DFT results

[r²SCAN+rVV10] a-Si3N4 with 4.3 NH2/nm² and 4.3 NH/nm², dimethylbis(methylcyclopentadienyl)hafnium adsorbed, cell footprint 2.33 nm² (remark: one patch of a glass that a learned potential made; the slab has a lower form): shortest distance from the molecule's C to the surface's H = 2.36 Å, net Bader charge of the adsorbed molecule = 0.00 e
[r²SCAN+rVV10] amorphous TiO2 with 4.1 OH per 100 Å² of surface, tricarbonyl(trimethylenemethane)ruthenium adsorbed on a full inhibitor layer of acetylacetone (enol) (bound by Hacac + OH* → C5H7O2* + H2O; 2.0 per nm²), cell footprint 1.46 nm² (remark: one patch of a glass that a learned potential made): shortest distance from the molecule's C to the surface's H = 2.51 Å, height of the precursor's Ru above the undisturbed layer's top heavy atom = -0.3 Å, net Bader charge of the adsorbed molecule = -0.01 e
[r²SCAN+rVV10] amorphous Al2O3 with 7.2 OH per 100 Å² of surface, 3-hexyne adsorbed, cell footprint 1.11 nm² (remark: includes a surface proton's move; one patch of a glass that a learned potential made; the slab has a lower form): shortest distance from the molecule's C to the surface's H = 2.25 Å, net Bader charge of the adsorbed molecule = 0.04 e
[r²SCAN+rVV10] methylated amorphous SiO2 (a model of SiOCH), with 2.8 Si-CH3 and 1.4 OH per nm², dicarbonyl(cyclopentadienyl)cobalt adsorbed, 1.45 nm² cell (remark: one patch of a glass that a learned potential made; the slab may have a lower form): shortest distance from the molecule's C to the surface's H = 2.50 Å, net Bader charge of the adsorbed molecule = 0.03 e